We ran MACE-MPA-0 (machine-learned potential) on Au2 Pb1 Se4 (space group I4₁/a, no. 88) and found that its V/N is 26.6 A^3/atom.
When ThCN (space group C2/m) (-2% biaxial strain in the (100) plane) is calculated with GGA-PBEsol, the energy relative to the unstrained structure is 4.333 meV atom⁻¹ and the average in-plane stress (σxx + σyy)/2 (tensile > 0) is -2.139 GPa.
We ran GGA-PBE on Ge4 Si3 Ti1 (space group P4̄3m, no. 215) and found that its lowest q = 0 optical phonon frequency ν_opt (minus sign if imaginary) is 74.46 cm-1.
We ran GGA-PBE on C4 Hf1 Ta3 (space group Pm3̄m, no. 221) ((111) biaxial strain, ε = +1%) and found that its density of states within about 0.2 eV of the Fermi energy is 0.288 states/eV per atom, its energy relative to the unstrained structure is 4.101 meV atom⁻¹ and its average in-plane stress (σxx + σyy)/2 (tensile > 0) is 5.711 GPa.